DFT results

## bare, unpassivated (101) surface of the anatase polymorph of TiO2, Br atom (bonded to H, and to Ti of the surface) of intact adsorbed HBr, surface coverage 0.86 nm⁻²
r2SCAN ΔSCF on r2SCAN+rVV10 geometries results
remark: not checked against measurements; at best metastable, as a reacted form is lower
core-level Br 3d5/2 binding-energy shift (relative to Br bonded to H in gaseous HBr): -0.58 eV
initial-state part of the Br 3d5/2 shift (relative to Br bonded to H in gaseous HBr): 0.97 eV
final-state (screening) part of the Br 3d5/2 shift (relative to Br bonded to H in gaseous HBr): -1.55 eV